Calculated properties

Calculations on LaAlSeS [Pm, monoclinic] with DFT (r2SCAN) (remark: doubtful: the cell and its end members may not have kept one structure) yield an energy of mixing from LaAlSe2 and LaAlS2 in the Pmn21 structure of 11.01 meV/atom.